DFT results

formula; system; theory; remark; out-of-plane electric field E_film (negative if opposed to the polarization P) [MV/cm]
polar Pca2_1 Hf₀.₅Zr₀.₅O₂(001) slab between the (110) faces of two tantalum electrodes shorted together; monodomain ferroelectric 8 cation layers thick, bcc Ta strained to be commensurate with it, ordered cation sublattice, sharp interfaces, zero of polarization at cubic fluorite; r²SCAN+rVV10; not checked against measurements; 3.3
wurtzite Al₀.₆₇Sc₀.₃₃N(0001) capacitor with short-circuited Pt(111) electrodes; 8 cation planes thick, ordered alloy with zigzag chains of the rarer cation, fcc Pt strained to fit the film, single domain, with 1/3 O added for each outermost cation at its top interface, polarized away from the top interface; LDA on r²SCAN+rVV10 geometries; "not checked against measurements; an interface reacted"; 3.6
polar Pca2_1 Hf₀.₅Zr₀.₅O₂(001) slab between the (110) faces of two molybdenum electrodes shorted together; 8 cation planes thick, ordered alloy, bcc Mo strained to fit the film, abrupt single-domain model, polarization counted from cubic fluorite, with Ti in place of all the outermost cations at its top interface, polarized away from the top interface; r²SCAN+rVV10; not checked against measurements; 2.4
a shorted capacitor of wurtzite Al0.67Sc0.33N (0001) between Ti-ended TiN(111) electrodes; 8 cation planes thick, ordered alloy with zigzag chains of the rarer cation, rock-salt TiN strained to fit the film, abrupt single-domain model, with Ta in place of the metal of the electrode's first plane at its top interface, polarized away from the top interface; TASK on r²SCAN+rVV10 geometries; "not checked against measurements; the electrode is strained by up to 5.6%; an electrode reconstructed"; 6.1
a shorted capacitor of polar (Pca21) Hf0.5Zr0.5O2 (001) between Si-ended CoSi2(001) electrodes; 8 cation planes thick, ordered alloy, fluorite-type CoSi2 strained to fit the film, abrupt single-domain model, polarization counted from cubic fluorite, with 1/2 F added for each outermost cation at its top interface, polarized away from the top interface; RPBE on r²SCAN+rVV10 geometries; "not checked against measurements; the electrode is strained by up to 5.1%; an electrode reconstructed"; 0.2
(0001)-oriented wurtzite-type Zn₀.₆₇Mg₀.₃₃O between Zr(0001) electrodes at zero bias; thickness: 8 cation planes, alloy ordering: zigzag chains of the minority cation, electrodes: hcp Zr strained to the film, domain state: single; PBEsol on r²SCAN+rVV10 geometries; "not checked against measurements; an interface reacted; carriers spilled into the film in r2SCAN+rVV10, so barriers and fields reflect a pinned band edge, not the interface"; 3.9
wurtzite Al₀.₆₇Sc₀.₃₃N(0001) capacitor with short-circuited W(110) electrodes; 8 cation planes thick, ordered alloy with zigzag chains of the rarer cation, bcc W strained to fit the film, abrupt single-domain model, with 2/3 N added for each outermost cation at its top interface, polarized away from the top interface; LDA on r²SCAN+rVV10 geometries; "not checked against measurements; an electrode reconstructed"; -2.6
orthorhombic (Pca2_1) ZrO₂(001) ferroelectric capacitor with Ta-terminated TaN(111) electrodes at zero bias; monodomain film of 8 cation layers, rocksalt TaN electrodes strained to the film lattice, sharp interfaces, P relative to cubic fluorite; TASK on r²SCAN+rVV10 geometries; "not checked against measurements; an electrode reconstructed"; 4.7
a shorted capacitor of polar (Pca21) Hf0.5Zr0.5O2 (001) between Ir(111) electrodes; 8 cation planes thick, ordered alloy, fcc Ir strained to fit the film, abrupt single-domain model, polarization counted from cubic fluorite; LDA on r²SCAN+rVV10 geometries; "not checked against measurements; the electrode is strained by up to 6.7%"; 2.4
a shorted capacitor of wurtzite Al0.67Sc0.33N (0001) between Mo(110) electrodes; 8 cation planes thick, ordered alloy with zigzag chains of the rarer cation, bcc Mo strained to fit the film, abrupt single-domain model, with 1/3 N removed and 1/3 O added for each outermost cation at its top interface, polarized toward the top interface; RPBE on r²SCAN+rVV10 geometries; not checked against measurements; -0.7
a shorted capacitor of wurtzite Zn0.67Mg0.33O (0001) between Ni-ended NiAl(001) electrodes; 8 cation planes thick, ordered alloy with zigzag chains of the rarer cation, CsCl-type NiAl strained to fit the film, abrupt single-domain model; r²SCAN+rVV10; "not checked against measurements; a band edge is near the Fermi level in r2SCAN+rVV10, so carriers may spill into the film"; 2.5
short-circuited TiN(111)/Al₀.₈₆B₀.₁₄N(0001)/TiN(111) capacitor with a wurtzite film and Ti-terminated electrodes; film thickness 8 cation layers, ordered zigzag chains of the minor cation, B1-TiN constrained to the film's in-plane lattice, one domain; LDA on r²SCAN+rVV10 geometries; "not checked against measurements; an interface reacted"; 2.2
orthorhombic (Pca2_1) Hf₀.₅Zr₀.₅O₂(001) ferroelectric capacitor with O-terminated RuO₂(100) electrodes at zero bias; 8 cation planes thick, ordered alloy, rutile RuO2 strained to fit the film, abrupt single-domain model, polarization counted from cubic fluorite, with 1 O added for each outermost cation at its top interface, polarized toward the top interface; r²SCAN+rVV10; "not checked against measurements; carriers spilled into the film in r2SCAN+rVV10, so barriers and fields reflect a pinned band edge, not the interface"; 8.6
wurtzite AlN(0001) capacitor with short-circuited Ni(001) electrodes; single-domain film of 8 cation layers, abrupt interfaces, fcc-Ni coherently strained to the film; LDA on r²SCAN+rVV10 geometries; "not checked against measurements; the electrode is strained by up to 5.8%"; 0.5
a shorted capacitor of polar (Pca21) HfO2 (001) between Zr-ended ZrB2(0001) electrodes; 8 cation planes thick, AlB2-type ZrB2 strained to fit the film, abrupt single-domain model, polarization counted from cubic fluorite; RPBE on r²SCAN+rVV10 geometries; not checked against measurements; -3.5